DFT results

DFT-r2SCAN predicts that TiSe2 (P21/c) has a mean bond length at the Ti site for 7-fold coordination of 2.631 Å. DFT-r2SCAN gives ZrTiV₂O₈ (P1, #1) a mean bond length at the Ti site for 7-fold coordination of 2.137 Å.